Computed values

- octafluorocyclobutane adsorbed on a free monolayer of MoS2, non-dissociative adsorption, θ = 0.72 nm⁻²: HSE06-D3//r2SCAN+rVV10 (remark: not checked against measurements) Ead (negative values indicate attraction to the surface) -0.32 eV